At the HSE06 level, Ag2CdSiO4 in I-4 shows an average volume per atom of 13.5 Å3/atom.

According to LDA, X2-Sc2SiO5 in C2/c (compare: mixture) has a volume V calculated within the local density approximation (LDA) of 11.13 Å3/atom and a LDA-calculated formation enthalpy ΔHf at 0 K of -3.635 eV/atom.